compound	symmetry	method	heat of formation [eV/atom]
calcium magnesium silicide (CaMgSi)	#62	r²SCAN+rVV10	-0.51
ThPo	#221	r²SCAN+rVV10	-0.94